First-principles data

## Sr2Bi2Cu2S4TeSe [Amm2]
r²SCAN results
remark: doubtful: the cell and its end members may not have kept one structure
energy of mixing from SrBiCuS2Se and SrBiCuS2Te in the Cmcm structure: 5.532 meV/atom